With PET-MAD-S 1.6 (machine-learned potential), we obtain for ordered CdS0.5Se0.5 [Cm] (applied [100]–[010] shear of +1.5%) an energy relative to the unstrained cell of 0.285 meV/atom and a shear stress of 0.215 GPa.
With MACE-MPA-0 (machine-learned potential), we obtain for ordered Hf0.5Ti0.5Si [P2_1/m] (-1.6% uniaxial deformation along [001]) an energy relative to the unstrained cell of 1.997 meV/atom and a uniaxial stress, positive in tension of -2.477 GPa.
Calculations on In2Ga2SSe3 [P3m1] (+1.5% biaxial strain in the (0001) plane) with PBE+D3(BJ) yield an energy relative to the unstrained cell of 3.010 meV/atom and a mean in-plane stress, positive in tension of 1.259 GPa.
With GGA-PBE, we obtain for ordered In0.5Ga0.5Sb [P3m1] (-2% biaxial strain parallel to (0001)) an energy relative to the unstrained cell of 7.767 meV/atom and a mean in-plane stress, positive in tension of -1.904 GPa.
Calculations on Y2ScInN4 [R3m] (+1% biaxial strain in the (11-20) plane) with PET-OMat-S (machine-learned potential) yield an energy relative to the unstrained cell of 2.702 meV/atom and a mean in-plane stress, positive in tension of 3.225 GPa.
Calculations on ordered Sn0.375Si0.125Ge0.5 [Cm] (+1% biaxial strain parallel to (001)) with MACE-MPA-0 (machine-learned potential) yield an energy relative to the unstrained cell of 1.370 meV/atom and a mean in-plane stress, positive in tension of 0.791 GPa.
With MACE-MPA-0 (machine-learned potential), we obtain for rutile SnO2 (ε_biax = +2% in the (001) plane, all other strains zero) an energy relative to the unstrained cell of 10.48 meV/atom and a mean in-plane stress, positive in tension of 6.340 GPa.
With CHGNet 0.3.0+D3(BJ) (machine-learned potential), we obtain for InS [C2/m] (+3% biaxial strain parallel to (010)) (remark: doubtful: it relaxed to a cell whose proportions differ from the given one's by over 8%) an energy relative to the unstrained cell of 1.037 meV/atom and a mean in-plane stress, positive in tension of 0.185 GPa.